Calculated properties

Calculations on the reaction O(g) → O(surface) on Pt(111) surface carrying 15.0 adsorbed oxygen atoms per nm², with no termination before adsorption (0.80 nm² surface cell) with rev-vdW-DF2//r2SCAN+rVV10 (remark: r2SCAN+rVV10 missed its lab check; a rebuilt layer, which a real surface needn't reach; r2SCAN+rVV10's magnetism here may be an artefact) yield a mean reaction energy between zero coverage and this coverage of -3.93 eV.

With scalar-relativistic r2SCAN, we obtain for a pair of neutral Sc and Zn atoms in vacuum (most stable electronic state found) a ΔE from the lowest to the next-lowest electronic configuration found at R = 0.25 Å of 0.15 eV, a ΔE from the lowest to the next-lowest electronic configuration found at R = 0.3 Å of 0.48 eV, a ΔE from the lowest to the next-lowest electronic configuration found at R = 0.35 Å of 0.65 eV, a ΔE from the lowest to the next-lowest electronic configuration found at R = 0.45 Å of 0.01 eV, a ΔE from the lowest to the next-lowest electronic configuration found at R = 0.5 Å of 0.91 eV and a ΔE from the lowest to the next-lowest electronic configuration found at R = 0.6 Å of 0.39 eV.

With r2SCAN+rVV10, we obtain for a 3-atom Co cluster on bare Ge(100), with buckled dimers (p(2×2)) (lowest form found, including any reaction with the surface) (remark: this method missed its lab check; may include a change of the surface itself; an atom lies within the surface; it reacts with the surface, and a lower structure may well be missing; the reference is hcp Co, though this method puts fcc lower) an excess energy per atom relative to the bulk metal of 0.93 eV.

Calculations on a vacant Zn site with added H near the interface between amorphous HfO2 and the amorphous InGaZn4O7 beneath it (2.2 angstroms inside the InGaZn4O7 (amorphous) from interface 1) with HSE06 (remark: one site in one model; the passivant doesn't stay bonded at the defect; the defect moves or rebonds away from this site; this method missed its lab check) yield an a_iso (17O, atom with the most spin, q = +2) of -52.6 MHz.

Calculations on an O atom (bonded to 3 Ga; 2.91 Å from the defect) at an O vacancy (charge 0; the missing O was bonded to 3 Ga; nearest metals Ga at 1.4 Å, Ga at 1.5 Å, Ga at 2.3 Å, Ga at 3.2 Å and Ga at 3.6 Å) in a-Ga2O3 with LAK on r2SCAN geometries (remark: such values missed their lab check; a learned potential made the glass; the sign means little, as η is near 1) yield a C_Q (e²qQ/h) of ¹⁷O of 4.80 MHz.

With r2SCAN+rVV10//rev-vdW-DF2, we obtain for HCOOH adsorbed on Mo(110) precovered with 7.1 F per nm² (1.12 nm² cell) (remark: the same calculation in rev-vdW-DF2 missed its lab check on clean surfaces; the layer rearranges into a higher form than its reference, and a lower one may exist) an energy of adsorption (negative = exothermic) of -1.89 eV and a change in E_ads with respect to the pristine surface (positive = less strongly bound) of 0.05 eV.

Calculations on Cu segregated to the coincidence interface between Mo(110) and TiN(001) (one solute atom per 0.84 nm², with TiN strained -1.9% and -4.1% to fit a 12:10 surface-cell match at 26.2° rotation) with r2SCAN (remark: not checked against measurements; an idealized interface, with no sites tried inside the TiN; the fracture surfaces are metastable) yield a ΔE_seg^s, bulk Mo substitutional site → TiN fracture surface (negative if segregation is favored) of 1.14 eV.

With r2SCAN+rVV10, we obtain for a wurtzite AlN(0001) thin-film capacitor with its top and bottom Ni(111) electrodes shorted together (8 cation planes thick, fcc Ni strained to fit the film, abrupt single-domain model, at the interface that the polarization points away from) (remark: not checked against measurements) a 2D density of N(film)···Ni(electrode) close contacts of 21.0 per nm², a shortest distance from a film nitrogen atom to an electrode nickel atom of 1.93 Å, a ⟨d⟩ of N(film)–Ni(electrode) contacts of 2.13 Å, a 2D density of Al(film)···Ni(electrode) close contacts of 18.0 per nm², a shortest distance from a film aluminum atom to an electrode nickel atom of 2.61 Å and a ⟨d⟩ of Al(film)–Ni(electrode) contacts of 2.70 Å.

Calculations on the aqueous acid–base equilibrium [WO2(H2PO4)(OH)(H2O)2] ⇌ H⁺ + [WO2(HPO4)(OH)(H2O)2]⁻ (ligand, in any protonation state: phosphate) with PBE0-D3(BJ)/SMD//B3LYP-D4 with no outer waters and a literature proton hydration energy (remark: the same calculation in ωB97M-V/SMD missed its lab check; the method's mean absolute error on like measurements is 4.1 log units) yield a pKa (25 °C) of -0.1.

With LDA, we obtain for tetragonal (P42/nmc) Hf0.5Zr0.5O2 with In on 18.8% of the cation sites and compensating vacancies on 4.69% of the O sites (stress-free, one quasi-random Hf13Zr13In6O61 cell) (remark: the same calculation in r2SCAN+rVV10 missed its lab check; the polar phase is strongly distorted; a more distorted form of the stress-free polar phase is lower; the tetragonal cell is distorted, and is tetragonal only on average; nearer to cubic than to tetragonal) a relative energy with respect to the ferroelectric Pca2_1 phase of -52.8 meV per formula unit.

With LDA, we obtain for vacancy-containing CaTiO3 perovskite (1 Ti-site and 2 O-site vacancies in 8 formula units) (lowest-energy configuration found, zero stress, space group P1, pseudocubic axes a ≤ b ≤ c, single-domain response at 0 K and constant strain) (remark: the same calculation in r2SCAN+rVV10 missed its lab check; the cell is polar, so this may be a frozen ferroelectric's response; r2SCAN+rVV10 overestimates undoped CaTiO3's permittivity) a differential permittivity along c averaged over fields from −1 to +1 MV/cm of 56.7, an induced dipole moment per unit volume at 1 MV/cm along +c or −c, whichever is dielectrically stiffer of 4.80 μC/cm2, a stored energy per unit volume at 1 MV/cm applied along c in the stiffer sense of 2.34 J/cm³, an electric polarisation induced by a 1 MV/cm field in the more polarisable sense of the c axis of 5.06 μC/cm2 and a volumetric energy density stored on charging to 1 MV/cm along c with the softer bias polarity of 2.49 J/cm³.

Calculations on one Ni atom on free-standing graphene with a single C vacancy, at 4% biaxial tension with rev-vdW-DF2 on r2SCAN+rVV10 geometries (remark: the same calculation in r2SCAN+rVV10 missed its lab check) yield an adsorption energy at the most stable site, relative to the isolated atom (positive = bound) of 7.55 eV, an E_TS (through-sheet penetration, free atom = 0) of -6.48 eV, a most favorable site energy, adatom on the perfect sheet as reference of -5.62 eV and an energy change from an adatom on the pristine sheet to the transition state for crossing the sheet of -4.54 eV.

Calculations on the gas-phase ion-pair formation e⁻ + Ti(MeCp)Cl3 → Ti(MeCp)Cl2⁺ + Cl⁻ + e⁻ with r2SCAN-D4//ωB97X-D3(BJ) (remark: not checked against measurements) yield a thermochemical threshold at 0 K of 7.69 eV.

Calculations on gaseous HfCl(OiPr) (name: chloro(isopropoxo)hafnium) with ωB97M-V//ωB97X-D3(BJ) (remark: not checked against measurements; the spin-orbit correction may lower a closed shell slightly too much) yield a first adiabatic ionization energy of 6.83 eV.

With r2SCAN with spin–orbit coupling + Boltzmann transport with a constant mean free path, we obtain for ε-InNi (relaxed using the r2SCAN functional) (remark: the same calculation in r2SCAN missed its lab check; so anisotropic that a polycrystal's value can lie far from the mean) a low-field ordinary Hall constant at 295 K for a field applied along the a direction (positive if hole-like) of 1.33 ×10⁻¹⁰ m³/C, an ordinary Hall coefficient R_0 in the low-field limit (T = 295 K, H ∥ c, negative for electrons) of -15.0 ×10⁻¹⁰ m³/C and a direction-averaged ordinary low-field Hall coefficient R_H at 295 K (negative for electrons) of -4.13 ×10⁻¹⁰ m³/C.

With TASK on r2SCAN geometries, we obtain for Si3Ge:Bi (P-4m2, [Bi] = 7.5×10²⁰ cm⁻³, 6.25% of Ge sites) (non-SOC calculation, ordered alloy host at its undoped r2SCAN lattice constants, periodic neutral impurity array) (remark: not checked against measurements; the sampled k-points may miss some valleys) a Fermi level referenced to the CBM in the charged, jellium-compensated undoped cell with as many conduction electrons of 0.466 eV.

With ωB97X-D3(BJ), we obtain for gaseous SeOBr⁻ (triplet, anion of: bromooxoselenium) (remark: a ground state's spin is unsure) a zero point energy (ZPE) of 0.071 eV.

With transition-state theory on optB88-vdW//r2SCAN+rVV10, we obtain for the reaction Hf(NMe2)4 → C8H23HfN4* + H* (by C-H scission; Hf(NMe2)4 = tetrakis(dimethylamido)hafnium) at a full inhibitor layer of pyrrole (bound by pyrrole → C4H4N* + ½ H2; 4.0 per nm²), less one molecule per cell, on bare Cu(111) surface (surface cell area 1.48 nm², p = 10 Pa) (remark: not checked against measurements; assumes that the H is carried off; with estimated vibrations) a log10 of the site-normalised net rate (s⁻¹) at 150 °C, parallel reactions not considered of -0.3, a log10 of the site-normalised net rate (s⁻¹) at 250 °C, parallel reactions not considered of -1.3 and a log10 of the site-normalised net rate (s⁻¹) at 350 °C, parallel reactions not considered of -1.9.

Calculations on the gas-phase reaction MoCl6 + NH3 → MoCl5(NH2) + HCl with PBE0-D3(BJ) yield an imaginary frequency of the transition state (absolute value) of 249 cm⁻¹, a N-H distance of the breaking bond at the TS of 1.126 Å, a Mo-Cl distance of the breaking bond at the TS of 3.612 Å, an internuclear distance of the partially formed Cl-H bond in the activated complex of 1.708 Å and an internuclear distance of the partially formed Mo-N bond in the activated complex of 2.146 Å.

With PBEsol, we obtain for perovskite-phase SrTiO3 with 1 yttrium and 1 tantalum co-substituted for titanium in every 8 formula units (lowest-energy configuration found, zero stress, space group P1, pseudocubic axes a ≤ b ≤ c, single-domain response at 0 K and constant strain) (remark: the same calculation in r2SCAN+rVV10 missed its lab check; the cell is polar, so this may be a frozen ferroelectric's response; omits the quantum motion that keeps real SrTiO3 non-polar) an isotropic average of the static dielectric tensor of 58.7, an a-axis static dielectric constant of 67.6, a b-axis static k value of 68.4 and a static dielectric tensor component ε_cc of 40.0.

With ωB97M-V//PBE0-D3(BJ), we obtain for the gas-phase reaction Ru(EtCp)2 + NH3 → Ru(EtCp)(NH2) + EtCpH (remark: not checked against measurements; the saddle lies below the separated products; the barrier from the reactants' complex may be much higher) a one-step activation enthalpy at 298 K relative to the separated reactants of 239.1 kJ/mol, a ΔG‡ (298 K, 1 bar), one step, relative to separated reactants of 282 kJ/mol, a ΔG‡ (500 K, 1 bar), one step, relative to separated reactants of 313 kJ/mol and a ΔG‡ (700 K, 1 bar), one step, relative to separated reactants of 343 kJ/mol.

Calculations on a P atom (bonded to 4 In at 2.55 to 2.56 Å; 2.3 Å into the InP from the interface) in a stack of fully strained In0.5Ga0.5As epilayer on InP(001) with HSE06 (remark: one small model of the interface; the alloy is an ordered stand-in) yield an IAO atomic charge of phosphorus in the electronic ground state of -0.32 e.

Calculations on C-doped m-Hf0.5Zr0.5O2 (P21/c), 12.5 cat% C (cell and ions relaxed to zero stress, single Hf14Zr14C4O64 SQS cell) with r2SCAN+rVV10 yield an effective coordination number around O of 2.8 and a mean interatomic distance from O to its bonded neighbors of 1.958 Å.

With LAK, we obtain for RuTa [P4/mmm, no. 123] (relaxed using the r2SCAN functional) (remark: the lattice has imaginary phonons at 295 K in one or more functionals) a Sharvin conductance per unit area through the (001) plane of 1.34 ×10¹⁵ S/m², a Sharvin conductance per unit area through the (100) plane of 0.996 ×10¹⁵ S/m², a Sharvin conductance per unit area through the (110) plane of 1.02 ×10¹⁵ S/m², a Sharvin conductance per unit area through the (101) plane of 1.24 ×10¹⁵ S/m² and a Sharvin conductance per unit area through the (111) plane of 1.20 ×10¹⁵ S/m².

Calculations on La2Li2Ge3 [Cmcm, no. 63] (r2SCAN cell and atomic positions, with b > c > a) with r2SCAN yield a Fermi velocity averaged over the Fermi surface of 4.17 ×10⁵ m/s.

Calculations on a-C:H (36% H) containing one added Mo atom (average of the lowest-energy sites of the cells) with HSE06 on r2SCAN geometries (remark: not checked against measurements; the glass is a bond-switching model; charge or spin leaves the guest in some cells; inside a band) yield a double donor level (2+/+) above E_v of -0.85 eV.

Calculations on α-diniobium carbide [Pnma, no. 62] (crystal structure from r²SCAN, cell edges b, c, a in order of increasing length) with LAK yield a Sharvin conductance per unit area through the (111) plane of 0.198 ×10¹⁵ S/m².

Calculations on interstitial oxygen in amorphous indium gallium oxide (In:Ga = 1:5) (at a site where it rests at charge 0 as a peroxide ion, with O bonded to Ga at 1.88 Å, In at 2.13 Å, and O bonded to Ga at 1.86 Å) with HISS (remark: a learned potential made the glass; not checked against measurements, and a related check on crystals missed; one site in one model; includes a lasting rearrangement of the glass) yield a transition level (0/2-) below E_c of 1.67 eV and a transition level (0/2-) above E_v of 2.46 eV.

Calculations on the complex formed by interstitial C and O at an interstitial site in 4H-silicon carbide [P6_3mc, no. 186] (4H polytype, charge +2, Cs symmetry, atom: the defect's O, with 1 C and 2 Si as neighbours) with r2SCAN (remark: further local modes may be missing) yield an Einstein frequency along the stiffest axis (all other atoms fixed) of 961 cm⁻¹, an Einstein-oscillator wavenumber ν̃_E for one atom vibrating along its second-stiffest axis in an otherwise rigid lattice of 671 cm⁻¹ and a single-atom vibrational frequency in the softest direction with all other atoms frozen of 307 cm⁻¹.

Calculations on P on Ru's site at the coherent twin boundary on (10-12) in Ru [P63/mmc] with RPBE on r2SCAN geometries (remark: not checked against measurements; the reference site may not be converged) yield an E_seg at the tighter in-plane site of the fault, negative for binding of -1.446 eV.

With RPBE on rescaled r2SCAN geometries, we obtain for an additional O atom in a-W36Si14N50 (in one cell, at the most stable site, with nearby atoms Si 1.63, W 2.02, W 2.21 Å away, without zero-point energy) (remark: not checked against measurements; a learned potential made the glass) a solution energy per atom at the energetically most favourable site, relative to spin-triplet O2(g) of -3.60 eV.

With HSE06 on r2SCAN+rVV10 geometries, we obtain for substitutional Yb on the Ga site at the 180° domain wall lying in the (10-10) plane of wurtzite GaN (zigzag inversion domain boundary (IDB*), charge state q = 0, one defect per 99 Å² of wall) (remark: not checked against measurements) a defect-to-DW binding energy (positive means attraction) of 0.105 eV and an unsigned energy difference of the defect between the two domains of 0.000 eV.